Computed values

With LDA, we obtain for ZrVC<sub>2</sub> (space group #123) a compression modulus of 271 GPa.